Calculated properties

rhombohedral HfZr3N4(01-18) slab in #166, terminated by HfZr3N4 over HfZr3N4 | DFT (r2SCAN) | outer atoms move out from slab middle (N) 0.07 Å | outer atoms move out from slab middle (Zr) -0.11 Å | outer atoms move out from slab middle (Hf) -0.13 Å
orthorhombic Ca2BN2F(210) slab in #62, terminated by N over F | DFT (r2SCAN) | outer atoms move out from slab middle (N) -0.17 Å
ScCrF6 in Fm-3m, (100) surface, ending in F over ScCrF4 | r2SCAN+U | outer atoms move out from slab middle (F) -0.02 Å
monoclinic Sc5S6(001) slab in #12, terminated by half a layer of Sc over 3 S | DFT (r2SCAN) | outer atoms move out from slab middle (Sc) -0.48 Å
triclinic YPSe3S(011) slab in #2, terminated by Se over S | r2SCAN+rVV10 | outer atoms move out from slab middle (Se) -0.51 Å
B2 RuGa(111) slab in #221, terminated by half a layer of Ru over Ga | DFT (r2SCAN) | outer atoms move out from slab middle (Ru) -0.48 Å
triclinic SbO(SO4) in #2, (010)-oriented surface, terminated by O over S and O | DFT (r2SCAN) | outer atoms move out from slab middle (O) -0.26 Å
monoclinic Cd5ZnO6(10-1) slab in #12, terminated by O over Cd5ZnO4 | DFT (r2SCAN) | outer atoms move out from slab middle (O) -0.08 Å
rhombohedral Y6MoO12(11-20) slab in #148, terminated by Y over O | DFT (r2SCAN) | outer atoms move out from slab middle (Y) -0.23 Å
orthorhombic CdAsP(011) slab in #24, terminated by half a layer of Cd over As | DFT (r2SCAN) | outer atoms move out from slab middle (Cd) -0.58 Å
tetragonal CuGa2AsSe2(001) slab in #119, terminated by half a layer of Cu over Se | DFT (r2SCAN) | outer atoms move out from slab middle (Cu) -1.14 Å
double perovskite Ba2NiWO6(100) slab, terminated by half a layer of Ba over O | r2SCAN+U | outer atoms move out from slab middle (Ba) -0.23 Å
tetragonal Sr3Hg2(100) slab in #127, terminated by half a layer of Sr over Hg | DFT (r2SCAN) | outer atoms move out from slab middle (Sr) 0.03 Å
orthorhombic HfZrAs2Te2(010) slab in #44, terminated by As over HfZrTe2 | DFT (r2SCAN) | outer atoms move out from slab middle (As) -0.11 Å
SrMgPd in Pnma, (100) surface, ending in Sr over Mg | DFT (r2SCAN) | outer atoms move out from slab middle (Sr) -0.11 Å
LaNb2N3 in Immm, (011) surface, ending in half a plane of La over N | DFT (r2SCAN) | outer atoms move out from slab middle (La) -0.27 Å